DFT results

Formula & Space group & Case & Method & Electron affinity (EA) [eV] \\
\hline
BaTi2O5 & C2/m & (001) surface, ending in half a plane of Ba over O, from the bulk band edges & r2SCAN & 2.19 \\